Q: What does dielectric-dependent r2SCAN hybrid on r2SCAN geometries give for Se on As's site at the As core of the Lomer edge dislocation in GaAs in F-43m (Burgers vector 1/2⟨110⟩, line along ⟨110⟩, glide plane (001), core structure: 5/7 ring, one defect per 16.0 Å of line) (remark: the same calculation in r2SCAN missed its lab check in Si; may be much too strong, as the cell's other dislocations add to the shear; includes the potential of a charged line, which depends on the cell; the crystal between the cell's cores is strongly sheared)?
A: The Eb to the dislocation (q = +1, Eb > 0 attractive) is 0.04 eV.

Q: What does dielectric-dependent r2SCAN hybrid on r2SCAN geometries give for substitutional Cu on the Si site at the C core of the basal 90° Shockley partial dislocation in carborundum in No. 186 (4H polytype, Burgers vector 1/3⟨1-100⟩, line along ⟨11-20⟩, glide plane (0001), core structure: glide set, with the single-period reconstruction, one defect per 12.3 Å of line) (remark: the same calculation in r2SCAN missed its lab check in Si)?
A: The dislocation binding energy with the Fermi level at the middle of the band gap, positive if attractive, defect charge -1 in the bulk and 0 at the dislocation core is 1.20 eV.

Task: estimate the HSE06 on r2SCAN geometries result for Re on Si's site at the perfect screw dislocation in Si in Fd-3m (Burgers vector 1/2⟨110⟩, line along ⟨110⟩, core structure: glide set, reconstructed with a double period, one defect per 15.4 Å of line) (remark: the same calculation in r2SCAN missed its lab check).
Answer: Eb to the dislocation (q = -1, Eb > 0 attractive) 1.11 eV and Eb to the dislocation (q = 0, Eb > 0 attractive) 1.08 eV

Task: estimate the DFT (r2SCAN) result for Li interstitial at the In-core 90° Shockley partial dislocation in indium monophosphide in No. 216 (Burgers vector 1/6⟨112⟩, line along ⟨110⟩, glide plane (111), core structure: glide set, with the double-period reconstruction, one defect per 16.7 Å of line) (remark: this method missed its lab check in Si; includes the potential of a charged line, which depends on the cell).
Answer: dislocation binding energy for a Fermi level 0.54 eV above the valence band maximum, positive if attractive 0.35 eV and dislocation binding energy for a Fermi level 1.03 eV above the valence band maximum, positive if attractive 0.35 eV

Task: estimate the HSE06 on r2SCAN geometries result for interstitial Be at the threading screw (c-type) dislocation in GaN in P63mc (Burgers vector [0001], line along [0001], lowest core structure found, one defect per 10.4 Å of line) (remark: the same calculation in r2SCAN missed its lab check in Si).
Answer: dislocation binding energy for a Fermi level 1.36 eV above the valence band maximum, positive if attractive 2.44 eV and dislocation binding energy for a Fermi level 3.07 eV above the valence band maximum, positive if attractive 5.60 eV